Simulation summary

The reaction O-H* + MoO2Cl2 → O-MoO2Cl* + HCl at a full inhibitor layer of HCOOH (bound by HCOOH + OH* → CHO2* + H2O; 4.5 per nm²) on non-crystalline Al2O3 with 7.2 surface OH groups per square nanometer (at a gas pressure of 10 Pa, in a 1.11 nm² simulation cell) was studied in transition-state theory on optB88-vdW//r²SCAN+rVV10 (remark: not checked against measurements; an unconfirmed saddle; one patch of a glass that a learned potential made; the slab has a lower form; with estimated vibrations), where its log10(r_net / s⁻¹) per site at 250 °C, competing reactions neglected equals -7.9, its log10(r_net / s⁻¹) per site at 400 °C, competing reactions neglected equals -6.3 and its log10(r_net / s⁻¹) per site at 550 °C, competing reactions neglected equals -5.3. Within B2GP-PLYP-D3(BJ)//ωB97X-D3(BJ), the gas-phase dissociative ionization e⁻ + HiPr-fmd → CH3CHNHCHNCH(CH3)2⁺ + CH3 + 2 e⁻ (parent molecule: N,N'-diisopropylformamidine) (remark: this method's mean absolute error is over its lab check's limit) is found to have a 0 K thermochemical limit for the reaction of 9.07 eV. Within r²SCAN+rVV10//rev-vdW-DF2, the loss of one Cl atom from adsorbed MoOCl4 to the Mo(110) surface, leaving MoOCl3* and Cl*, at a boron precoverage of 23.2 atoms per nm² (surface cell area 1.12 nm²) (remark: this method puts whole depositions too far uphill; an adsorbed state may be short-lived) is found to have a reaction energy with each species adsorbed separately of -1.95 eV. Within ωB97M-V//ωB97X-D3(BJ), the gas-phase dissociation SiCl2(OH)2⁺ → SiCl2(OH)⁺ + OH (remark: not checked against measurements) is found to have a reaction energy for dissociation at 0 K of 2.09 eV.